[LDA (VWN)] rhombohedral bismuth telluride Bi₂Te₃ (space group R-3m, no. 166), two-dimensional (2D) nanosheet, 3 layers (remark: doubtful: it includes the strain energy of another functional's geometry): cleaving energy = 0.32 J/m^2